Computed values

Crystal & System & Method & Monoclinic angle [degrees] & Volume per cation site [Å³] & Mean in-plane stress (positive if tensile) [GPa] \\
\hline
HfO$_2$ in the monoclinic P21/c phase & epitaxially strained to the (011) plane of the polar phase at -2% biaxial strain, in its own lowest-energy orientation & r2SCAN+rVV10 & 96.7 & 34.96 & 4.6 \\